First-principles data

r2SCAN predicts that Fe2Si (space group P-3m1) has a shear modulus of 149 GPa, a Young's modulus of 370 GPa, a Poisson ratio of 0.24, a density of 7.33 g/cm³, a hydrostatic bulk modulus of 241 GPa and a universal anisotropy index of 0.16. Experimentally, Fe2Si (phase not stated) has a density of 7 g/cm³.